Calculated properties

carbon-doped GaP with a dopant concentration of 10^17.75 cm⁻³, annealed at 500 °C after growth at 1000 °C, an anion share of 0 and a hydrogen pressure of 10^−2 bar
functional: HSE (33% exact exchange) defect energies in mass action
remark: in holes, at the solubility limit
log10 of the doping limit per cm³: 15.72

gallium-doped germanium with a dopant concentration of 10^20.45 cm⁻³, grown at 600 °C under a hydrogen partial pressure of 10^−4 bar and subsequently annealed at 600 °C
functional: VASP (PBEsol with hybrid band edges)
remark: in holes, at the solubility limit
log10 of the doping limit per cm³: 20.39

GaSb, doped with 10^20.54 cm⁻³ Be, grown at 700 °C with anion share 0.92
functional: VASP (PBEsol)
remark: in holes, at the solubility limit
log10 of the doping limit per cm³: 20.53

BP (dopant: Be, doping density: 10^19/cm³, growth: 1100 °C at anion share 0.4)
functional: our DFT code (r²SCAN)
remark: in holes, at the solubility limit
log10 of the doping limit per cm³: 19.28

BP (dopant: Be, doping density: 10^19.7/cm³, growth: 1100 °C at anion share 0.29)
functional: VASP (PBEsol)
remark: in holes, at the solubility limit
log10 of the doping limit per cm³: 19.77

niobium-doped MoTe$_2$ with a dopant concentration of 10^20.35 cm⁻³, annealed at 675 °C after growth at 800 °C, an anion share of 0.6 and a hydrogen partial pressure of 10^−4 bar
functional: HSE06 defect energies with mass action
remark: in holes, at the solubility limit
log10 of the doping limit per cm³: 21.03

zinc-doped GaSb with a dopant concentration of 10^19.38 cm⁻³, annealed at 400 °C after growth at 400 °C, an anion share of 0.6 and a hydrogen partial pressure of 10^−1 bar
functional: our DFT code (r²SCAN)
remark: in holes, at the solubility limit
log10 of the doping limit per cm³: 20.58

GaAs containing 23% AlAs, grown at 400 °C at an anion share of 0.42 and doped with cadmium (10^18.65 cm⁻³) and selenium (10^16.5 cm⁻³)
functional: VASP (PBEsol with hybrid band edges)
remark: in holes, at the solubility limit
log10 of the doping limit per cm³: 15.87

phosphorus-doped CdTe containing 8 mol% MgTe, with a dopant concentration of 10^17 cm⁻³, grown at 750 °C and anion share 0.65
functional: VASP (PBEsol with hybrid band edges)
remark: in holes, at the solubility limit
log10 of the doping limit per cm³: 17.20

CuAlO2, doped with 10^19.85 cm⁻³ Mg, grown at 1080 °C with anion share 1 and copper share 0
functional: our DFT code (r²SCAN)
remark: in holes, at the solubility limit
log10 of the doping limit per cm³: 20.68

MoS2, doped with 10^15.7 cm⁻³ P, grown at 675 °C with anion share 1
functional: VASP (PBEsol with hybrid band edges)
remark: in holes, at the solubility limit
log10 of the doping limit per cm³: 11.72

sodium-doped SnSe with a dopant concentration of 10^18.15 cm⁻³, annealed at 275 °C after growth at 325 °C, an anion share of 1 and a hydrogen partial pressure of 10^−2.5 bar
functional: VASP (PBEsol)
remark: in holes, at the solubility limit
log10 of the doping limit per cm³: 20.37

GaSe (dopant: Zn, doping density: 10^18/cm³, growth: 800 °C at anion share 1)
functional: VASP (PBEsol)
remark: in holes, at the solubility limit
log10 of the doping limit per cm³: 17.98

cadmium-doped GaAs containing 25 mol% AlAs, with a dopant concentration of 10^18.65 cm⁻³, grown at 400 °C and anion share 0.39
functional: VASP (PBEsol)
remark: in holes, at the solubility limit
log10 of the doping limit per cm³: 17.30

4H-SiC grown at T = 1400 °C with anion share 0.5 and doped with Al to 10^17.7 cm^-3
functional: our DFT code (r²SCAN)
remark: in holes, at the solubility limit
log10 of the doping limit per cm³: 18.92

WS$_2$ incorporating 25% WSe$_2$ and 10^20.5 tantalum atoms per cm³, grown at 1100 °C with anion share 0.6 under a hydrogen pressure of 10^−3 bar and subsequently heat-treated at 775 °C
functional: our DFT code (r²SCAN)
remark: hydrogen from H2 or its compound with the anion, whichever gives it the lower chemical potential; in holes, at the solubility limit
log10 of the doping limit per cm³: 20.88